Computed values

PBEsol on HSE06 geometries run on epitaxial Al0.25Ga0.75N on GaN(0001) with no misfit strain relaxation, N vacancy (charge -1; 1.6 Å into the GaN from the interface at the Ga face (0001) of GaN; nearest its centre are Ga at 1.8 Å, Ga at 1.8 Å and Ga at 1.8 Å) in a stack (remark: atoms' shifts narrowly missed their lab check; one small model of the interface; the alloy is an ordered stand-in) finished: initial-state N 1s binding-energy shift caused by the defect (mean over 2 atoms 3.3 Å from the defect's centre, the lower in value of 2 sorts there) = -0.53 eV, initial-state N 1s binding-energy shift caused by the defect (mean over 2 atoms 3.3 Å from the defect's centre, the higher in value of 2 sorts there) = -0.46 eV, initial-state N 1s binding-energy shift caused by the defect (one atom 3.4 Å from the defect's centre) = -0.62 eV
PBEsol on HSE06 geometries run on Si(001) with an overlayer of Si3N4, N dangling bond (backed by two Si) with added H (charge +2; 0.1 Å into the amorphous Si3N4 from the interface; nearest its centre are H at 0.5 Å, N at 0.5 Å and Si at 1.9 Å) in a stack (remark: atoms' shifts narrowly missed their lab check; one small model of the interface; includes a wider rearrangement of the stack) finished: initial-state N 1s binding-energy shift caused by the defect (one atom 0.5 Å from the defect's centre) = 0.68 eV, initial-state Si 2p binding-energy shift caused by the defect (one atom 1.9 Å from the defect's centre) = 0.31 eV, initial-state Si 2p binding-energy shift caused by the defect (one atom 2.0 Å from the defect's centre) = 0.63 eV, initial-state N 1s binding-energy shift caused by the defect (one atom 2.7 Å from the defect's centre) = 0.06 eV, initial-state N 1s binding-energy shift caused by the defect (one atom 2.9 Å from the defect's centre) = 0.25 eV, initial-state N 1s binding-energy shift caused by the defect (one atom 3.1 Å from the defect's centre) = 0.72 eV
PBEsol on r2SCAN geometries run on TiN(001)/m-ZrO2(010)/TiN(001) (+5.5 O/nm²), Ti vacancy (4.3 Å into the electrode from the electrode's outer plane; nearest its centre are N at 2.2 Å, N at 2.2 Å and N at 2.2 Å) in a stack (remark: atoms' shifts narrowly missed their lab check; one small model of the interface) finished: initial-state N 1s binding-energy shift caused by the defect (mean over 3 atoms 2.2 Å from the defect's centre, the lower in value of 2 sorts there) = -0.55 eV, initial-state N 1s binding-energy shift caused by the defect (mean over 2 atoms 2.2 Å from the defect's centre, the higher in value of 2 sorts there) = -0.41 eV, initial-state N 1s binding-energy shift caused by the defect (one atom 2.3 Å from the defect's centre) = -0.54 eV, initial-state Ti 2p binding-energy shift caused by the defect (one atom 2.8 Å from the defect's centre) = 0.07 eV, initial-state Ti 2p binding-energy shift caused by the defect (mean over 6 atoms 2.9 Å from the defect's centre, the lower in value of 2 sorts there) = -0.03 eV, initial-state Ti 2p binding-energy shift caused by the defect (mean over 3 atoms 2.9 Å from the defect's centre, the higher in value of 2 sorts there) = 0.03 eV
PBEsol on HSE06 geometries run on Si(001) with an overlayer of Si4O5N2, N vacancy (charge -1; 1.6 Å into the amorphous Si4O5N2 from the interface; nearest its centre are Si at 1.0 Å, Si at 1.5 Å and Si at 2.1 Å) in a stack (remark: atoms' shifts narrowly missed their lab check; one small model of the interface) finished: initial-state N 1s binding-energy shift caused by the defect (one atom 2.9 Å from the defect's centre) = -0.78 eV, initial-state O 1s binding-energy shift caused by the defect (one atom 2.9 Å from the defect's centre, the lower in value of 2 sorts there) = -0.48 eV, initial-state O 1s binding-energy shift caused by the defect (one atom 2.9 Å from the defect's centre, the higher in value of 2 sorts there) = -0.27 eV, initial-state Si 2p binding-energy shift caused by the defect (one atom 3.0 Å from the defect's centre, the lower in value of 2 sorts there) = -0.61 eV, initial-state Si 2p binding-energy shift caused by the defect (one atom 3.0 Å from the defect's centre, the higher in value of 2 sorts there) = -0.14 eV, initial-state Si 2p binding-energy shift caused by the defect (one atom 3.1 Å from the defect's centre) = -0.36 eV